DFT results

Q: What does GGA-PBEsol give for the Sc3FeC4(010) surface (space group Immm) (film thickness 10.8 Å)?
A: The magnetic moment per atom is 0.03 μB per atom.

Q: What does r²SCAN give for ordered MnP0.25Sb0.5As0.25 (space group Pm) (remark: doubtful: it relaxed to a cell whose proportions differ from the given one's by over 8%)?
A: The magnetic moment per atom is 1.84 μB per atom.